| Compound | Symmetry | Theory | Remark | Result |
|---|---|---|---|---|
| MgNi2Bi | P-4 | r2SCAN+rVV10 | the magnetic order is undecided | magnetic moment 0.02 μB per atom |
| InBS3 | Cc | r2SCAN+rVV10 | - | ΔEf -0.54 eV atom⁻¹ |